Computed values

At the r²SCAN+rVV10 level, a short-circuited RuO2(100)/Hf0.5Zr0.5O2(001)/RuO2(100) capacitor with a polar Pca2_1 film and O-terminated electrodes (8 cation planes thick, ordered alloy, rutile RuO2 strained to fit the film, abrupt single-domain model, polarization counted from cubic fluorite, with 1/2 O removed for each outermost cation at its top interface, polarized away from the top interface, at the interface that the polarization points away from) (remark: not checked against measurements; the film reconstructed here) shows a distance between the film's outermost cation plane and the first electrode plane of 1.55 Å, a buckling of the first electrode layer of 0.30 Å, a Bader charge per unit area of the electrode half nearer the interface of -3.20 e/nm², an average net Bader charge of the outermost O in the film of -1.16 e and a signed distance from the film's outermost cation plane to its outermost oxygen atom (outward positive) of 1.09 Å. At the r²SCAN+rVV10 level, a short-circuited TaN(111)/Hf0.5Zr0.5O2(001)/TaN(111) capacitor with a polar Pca2_1 film and Ta-terminated electrodes (10 cation planes thick, ordered alloy, rock-salt TaN strained to fit the film, abrupt single-domain model, polarization counted from cubic fluorite, at the interface that the polarization points toward) (remark: not checked against measurements; an electrode reconstructed) shows a distance between the film's outermost cation plane and the first electrode plane of 2.55 Å, a buckling of the first electrode layer of 0.39 Å, a Bader charge per unit area of the electrode half nearer the interface of 1.42 e/nm², an average net Bader charge of the outermost O in the film of -1.32 e and a signed distance from the film's outermost cation plane to its outermost oxygen atom (outward positive) of 1.02 Å. At the r²SCAN+rVV10 level, a shorted capacitor with a tetragonal BaTiO3 (001) ferroelectric layer (P4mm) on SrRuO3(001) with SrO termination and under Au(001) (17 cation planes thick, ending in TiO2, cubic perovskite SrRuO3 and fcc Au strained to fit the film, abrupt single-domain model, polarized away from the top interface, at the interface that the polarization points away from) (remark: not checked against measurements) shows a distance between the film's outermost cation plane and the first electrode plane of 2.52 Å, a buckling of the first electrode layer of 0.00 Å, a Bader charge per unit area of the electrode half nearer the interface of 0.68 e/nm², an average net Bader charge of the outermost O in the film of -1.20 e and a signed distance from the film's outermost cation plane to its outermost oxygen atom (outward positive) of 0.13 Å. At the r²SCAN+rVV10 level, a short-circuited HfN(111)/HfO2(001)/HfN(111) capacitor with a polar Pca2_1 film and Hf-terminated electrodes (8 cation planes thick, rock-salt HfN strained to fit the film, abrupt single-domain model, polarization counted from cubic fluorite, at the interface that the polarization points toward) (remark: not checked against measurements; the electrode is strained by up to 5.8%) shows a distance between the film's outermost cation plane and the first electrode plane of 2.67 Å, a buckling of the first electrode layer of 0.38 Å, a Bader charge per unit area of the electrode half nearer the interface of 2.52 e/nm², an average net Bader charge of the outermost O in the film of -1.36 e and a signed distance from the film's outermost cation plane to its outermost oxygen atom (outward positive) of 1.19 Å. At the r²SCAN+rVV10 level, a shorted FeCAP made of (001)-oriented Pca21 ZrO2 and Mo(110) electrodes (8 cation planes thick, bcc Mo strained to fit the film, abrupt single-domain model, polarization counted from cubic fluorite, with 1 O added for each outermost cation at its top interface, polarized toward the top interface, at the interface that the polarization points away from) (remark: not checked against measurements) shows a distance between the film's outermost cation plane and the first electrode plane of 2.79 Å, a buckling of the first electrode layer of 0.27 Å, a Bader charge per unit area of the electrode half nearer the interface of 3.04 e/nm², an average net Bader charge of the outermost O in the film of -1.25 e and a signed distance from the film's outermost cation plane to its outermost oxygen atom (outward positive) of 1.49 Å. According to r²SCAN+rVV10, a shorted capacitor of polar (Pca21) HfO2 (001) between W(110) electrodes (8 cation planes thick, bcc W strained to fit the film, abrupt single-domain model, polarization counted from cubic fluorite, with 1/2 O removed and 1/2 N added for each outermost cation at its top interface, polarized toward the top interface, at the interface that the polarization points toward) (remark: not checked against measurements; the film reconstructed here) has a distance between the film's outermost cation plane and the first electrode plane of 2.49 Å, a buckling of the first electrode layer of 0.33 Å, a Bader charge per unit area of the electrode half nearer the interface of 1.95 e/nm², an average net Bader charge of the outermost N in the film of -1.55 e, an average net Bader charge of the outermost O in the film of -1.28 e and a signed distance from the film's outermost cation plane to its outermost nitrogen atom (outward positive) of 1.28 Å. At the r²SCAN+rVV10 level, a wurtzite Al0.86B0.14N(0001) film sandwiched between Si-terminated NiSi2(111) electrodes under short-circuit conditions (8 cation planes thick, ordered alloy with zigzag chains of the rarer cation, fluorite-type NiSi2 strained to fit the film, abrupt single-domain model, at the interface that the polarization points toward) (remark: not checked against measurements; the electrode is strained by up to 5.8%; an electrode reconstructed) shows a distance between the film's outermost cation plane and the first electrode plane of 2.31 Å, a buckling of the first electrode layer of 0.10 Å, a Bader charge per unit area of the electrode half nearer the interface of -5.08 e/nm², an average net Bader charge of the outermost N in the film of -2.37 e and a signed distance from the film's outermost cation plane to its outermost nitrogen atom (outward positive) of -0.48 Å. According to r²SCAN+rVV10, wurtzite Ga0.67Sc0.33N(0001) sandwiched between short-circuited Hf(0001) electrodes (8 cation planes thick, ordered alloy with zigzag chains of the rarer cation, hcp Hf strained to fit the film, single domain, at the interface that the polarization points away from) (remark: not checked against measurements; an interface reacted; the film reconstructed here) has a distance between the film's outermost cation plane and the first electrode plane of 2.33 Å, a buckling of the first electrode layer of 0.09 Å, a Bader charge per unit area of the electrode half nearer the interface of 22.06 e/nm², an average net Bader charge of the outermost N in the film of -1.88 e and a signed distance from the film's outermost cation plane to its outermost nitrogen atom (outward positive) of 3.57 Å. According to r²SCAN+rVV10, a wurtzite Zn0.67Mg0.33O(0001) film sandwiched between two Ta(110) electrodes under short-circuit boundary conditions (8 cation planes thick, ordered alloy with zigzag chains of the rarer cation, bcc Ta strained to fit the film, single domain, at the interface that the polarization points toward) (remark: not checked against measurements; an interface reacted; the film reconstructed here) has a distance between the film's outermost cation plane and the first electrode plane of 2.55 Å, a buckling of the first electrode layer of 0.14 Å, a Bader charge per unit area of the electrode half nearer the interface of 5.55 e/nm², an average net Bader charge of the outermost O in the film of -1.42 e and a signed distance from the film's outermost cation plane to its outermost oxygen atom (outward positive) of 1.50 Å. At the r²SCAN+rVV10 level, a shorted capacitor of polar (Pca21) ZrO2 (001) between Ti-ended TiN(111) electrodes (8 cation planes thick, rock-salt TiN strained to fit the film, abrupt single-domain model, polarization counted from cubic fluorite, with 1/2 O added for each outermost cation at its top interface, polarized toward the top interface, at the interface that the polarization points away from) (remark: not checked against measurements) shows a distance between the film's outermost cation plane and the first electrode plane of 2.78 Å, a buckling of the first electrode layer of 0.17 Å, a Bader charge per unit area of the electrode half nearer the interface of 5.98 e/nm², an average net Bader charge of the outermost O in the film of -1.41 e and a signed distance from the film's outermost cation plane to its outermost oxygen atom (outward positive) of 1.64 Å. At the r²SCAN+rVV10 level, a wurtzite Al0.67Sc0.33N(0001) film sandwiched between two Mo(110) electrodes under short-circuit boundary conditions (8 cation planes thick, ordered alloy with zigzag chains of the rarer cation, bcc Mo strained to fit the film, abrupt single-domain model, with Sc in place of all the outermost cations at its top interface, polarized toward the top interface, at the interface that the polarization points toward) (remark: not checked against measurements) shows a distance between the film's outermost cation plane and the first electrode plane of 2.88 Å, a buckling of the first electrode layer of 0.10 Å, a Bader charge per unit area of the electrode half nearer the interface of -4.02 e/nm², an average net Bader charge of the outermost N in the film of -1.88 e and a signed distance from the film's outermost cation plane to its outermost nitrogen atom (outward positive) of -0.66 Å. According to r²SCAN+rVV10, a shorted capacitor of wurtzite Al0.67Sc0.33N (0001) on Pt(111) and under Nb-ended NbN(111) (8 cation planes thick, ordered alloy with zigzag chains of the rarer cation, fcc Pt and rock-salt NbN strained to fit the film, abrupt single-domain model, polarized away from the top interface, at the interface that the polarization points toward) (remark: not checked against measurements; the top electrode is strained by up to 5.0%) has a distance between the film's outermost cation plane and the first electrode plane of 2.41 Å, a buckling of the first electrode layer of 0.08 Å, a Bader charge per unit area of the electrode half nearer the interface of -5.34 e/nm², an average net Bader charge of the outermost N in the film of -2.18 e and a signed distance from the film's outermost cation plane to its outermost nitrogen atom (outward positive) of -0.49 Å. At the r²SCAN+rVV10 level, a short-circuited TiN(111)/Hf0.5Zr0.5O2(001)/TiN(111) capacitor with a polar Pca2_1 film and N-terminated electrodes (8 cation planes thick, ordered alloy, rock-salt TiN strained to fit the film, abrupt single-domain model, polarization counted from cubic fluorite, with 1/2 O added for each outermost cation at its top interface, polarized toward the top interface, at the interface that the polarization points away from) (remark: not checked against measurements; an electrode reconstructed) shows a distance between the film's outermost cation plane and the first electrode plane of 3.61 Å, a buckling of the first electrode layer of 0.25 Å, a Bader charge per unit area of the electrode half nearer the interface of 2.29 e/nm², an average net Bader charge of the outermost O in the film of -1.29 e and a signed distance from the film's outermost cation plane to its outermost oxygen atom (outward positive) of 1.32 Å. According to r²SCAN+rVV10, a wurtzite AlN(0001) film sandwiched between two Ni(001) electrodes under short-circuit boundary conditions (8 cation planes thick, fcc Ni strained to fit the film, abrupt single-domain model, at the interface that the polarization points away from) (remark: not checked against measurements; the electrode is strained by up to 5.8%) has a distance between the film's outermost cation plane and the first electrode plane of 2.41 Å, a buckling of the first electrode layer of 0.43 Å, a Bader charge per unit area of the electrode half nearer the interface of 3.23 e/nm², a mean magnetic moment in the electrode's first plane of 0.75 μB, an average net Bader charge of the outermost N in the film of -2.10 e and a signed distance from the film's outermost cation plane to its outermost nitrogen atom (outward positive) of 0.69 Å. At the r²SCAN+rVV10 level, tetragonal (P4mm) PbZr0.5Ti0.5O3(001) sandwiched between short-circuited Cr(001) electrodes (17 cation planes thick, ending in PbO, ordered alloy, bcc Cr strained to fit the film, abrupt single-domain model, at the interface that the polarization points toward) (remark: not checked against measurements) shows a distance between the film's outermost cation plane and the first electrode plane of 2.23 Å, a buckling of the first electrode layer of 0.61 Å, a Bader charge per unit area of the electrode half nearer the interface of 2.21 e/nm², an average net Bader charge of the outermost O in the film of -1.26 e and a signed distance from the film's outermost cation plane to its outermost oxygen atom (outward positive) of 0.06 Å. At the r²SCAN+rVV10 level, a shorted capacitor of tetragonal (P42/nmc) ZrO2 (100) between RuAl(110) electrodes (8 cation planes thick, clamped to the polar phase's lattice, pseudocubic indices, fourfold axis in the plane along the polar phase's long axis, CsCl-type RuAl strained to fit the film, abrupt single-domain model, at the narrower of its two interfaces) (remark: not checked against measurements) shows a distance between the film's outermost cation plane and the first electrode plane of 2.53 Å, a buckling of the first electrode layer of 0.57 Å, a Bader charge per unit area of the electrode half nearer the interface of 2.71 e/nm², an average net Bader charge of the outermost O in the film of -1.42 e and a signed distance from the film's outermost cation plane to its outermost oxygen atom (outward positive) of 1.25 Å. At the r²SCAN+rVV10 level, a short-circuited metal-ferroelectric-metal capacitor of P4mm PbZr0.5Ti0.5O3(001) with SrO-terminated SrVO3(001) as the metal (17 cation planes thick, ending in (Zr,Ti)O2, ordered alloy, cubic perovskite SrVO3 strained to fit the film, abrupt single-domain model, at the interface that the polarization points toward) (remark: not checked against measurements) shows a distance between the film's outermost cation plane and the first electrode plane of 2.05 Å, a buckling of the first electrode layer of 0.37 Å, a Bader charge per unit area of the electrode half nearer the interface of -0.48 e/nm², an average net Bader charge of the outermost O in the film of -1.32 e and a signed distance from the film's outermost cation plane to its outermost oxygen atom (outward positive) of -0.23 Å. At the r²SCAN+rVV10 level, a wurtzite AlN(0001) film sandwiched between two Pt(111) electrodes under short-circuit boundary conditions (8 cation planes thick, fcc Pt strained to fit the film, abrupt single-domain model, with 1 N added for each outermost cation at its top interface, polarized away from the top interface, at the interface that the polarization points away from) (remark: not checked against measurements; an electrode reconstructed) shows a distance between the film's outermost cation plane and the first electrode plane of 5.48 Å, a buckling of the first electrode layer of 0.17 Å, a Bader charge per unit area of the electrode half nearer the interface of 2.58 e/nm², an average net Bader charge of the outermost N in the film of -1.02 e and a signed distance from the film's outermost cation plane to its outermost nitrogen atom (outward positive) of 4.29 Å. According to r²SCAN+rVV10, a wurtzite Al0.75Y0.25N(0001) film sandwiched between two W(110) electrodes under short-circuit boundary conditions (8 cation planes thick, ordered alloy with zigzag chains of the rarer cation, bcc W strained to fit the film, single domain, at the interface that the polarization points away from) (remark: not checked against measurements; the electrode is strained by up to 5.4%; an interface reacted) has a distance between the film's outermost cation plane and the first electrode plane of 2.61 Å, a buckling of the first electrode layer of 0.48 Å, a Bader charge per unit area of the electrode half nearer the interface of 3.41 e/nm², an average net Bader charge of the outermost N in the film of -2.03 e and a signed distance from the film's outermost cation plane to its outermost nitrogen atom (outward positive) of 0.88 Å. According to r²SCAN+rVV10, a short-circuited RhAl/PbZr0.5Ti0.5O3/RhAl (001) heterostructure with Rh-terminated RhAl and with PbZr0.5Ti0.5O3 in the tetragonal P4mm phase (17 cation planes thick, ending in PbO, ordered alloy, CsCl-type RhAl strained to fit the film, abrupt single-domain model, at the interface that the polarization points toward) (remark: not checked against measurements; the electrode is strained by up to 5.2%) has a distance between the film's outermost cation plane and the first electrode plane of 2.50 Å, a buckling of the first electrode layer of 0.15 Å, a Bader charge per unit area of the electrode half nearer the interface of -1.13 e/nm², an average net Bader charge of the outermost O in the film of -1.21 e and a signed distance from the film's outermost cation plane to its outermost oxygen atom (outward positive) of -0.14 Å. According to r²SCAN+rVV10, a shorted capacitor of wurtzite ZnO (0001) between N-ended VN(111) electrodes (8 cation planes thick, rock-salt VN strained to fit the film, abrupt single-domain model, at the interface that the polarization points away from) (remark: not checked against measurements; an electrode reconstructed) has a distance between the film's outermost cation plane and the first electrode plane of 3.24 Å, a buckling of the first electrode layer of 0.11 Å, a Bader charge per unit area of the electrode half nearer the interface of 2.32 e/nm², an average net Bader charge of the outermost O in the film of -1.19 e and a signed distance from the film's outermost cation plane to its outermost oxygen atom (outward positive) of 0.73 Å. According to r²SCAN+rVV10, a short-circuited NiAl/PbZr0.5Ti0.5O3/NiAl (001) heterostructure with Ni-terminated NiAl and with PbZr0.5Ti0.5O3 in the tetragonal P4mm phase (17 cation planes thick, ending in PbO, ordered alloy, CsCl-type NiAl strained to fit the film, abrupt single-domain model, at the interface that the polarization points away from) (remark: not checked against measurements) has a distance between the film's outermost cation plane and the first electrode plane of 2.43 Å, a buckling of the first electrode layer of 0.25 Å, a Bader charge per unit area of the electrode half nearer the interface of 2.06 e/nm², an average net Bader charge of the outermost O in the film of -1.17 e and a signed distance from the film's outermost cation plane to its outermost oxygen atom (outward positive) of 0.56 Å. At the r²SCAN+rVV10 level, a wurtzite Zn0.67Mg0.33O(0001) film sandwiched between Ti-terminated TiC(111) electrodes under short-circuit conditions (8 cation planes thick, ordered alloy with zigzag chains of the rarer cation, rock-salt TiC strained to fit the film, single domain, at the interface that the polarization points toward) (remark: not checked against measurements; the electrode is strained by up to 6.1%; an interface reacted) shows a distance between the film's outermost cation plane and the first electrode plane of 2.82 Å, a buckling of the first electrode layer of 0.01 Å, a Bader charge per unit area of the electrode half nearer the interface of 8.64 e/nm², an average net Bader charge of the outermost O in the film of -1.41 e and a signed distance from the film's outermost cation plane to its outermost oxygen atom (outward positive) of 1.82 Å. At the r²SCAN+rVV10 level, (100)-oriented t-ZrO2 (P42/nmc) between two rhodium (110) electrodes shorted together (8 cation planes thick, clamped to the polar phase's lattice, pseudocubic indices, fourfold axis in the plane along the polar phase's long axis, fcc Rh strained to fit the film, abrupt single-domain model, at the narrower of its two interfaces) (remark: not checked against measurements; the film reconstructed here) shows a distance between the film's outermost cation plane and the first electrode plane of 2.72 Å, a buckling of the first electrode layer of 0.33 Å, a Bader charge per unit area of the electrode half nearer the interface of 0.13 e/nm², an average net Bader charge of the outermost O in the film of -1.20 e and a signed distance from the film's outermost cation plane to its outermost oxygen atom (outward positive) of 1.01 Å.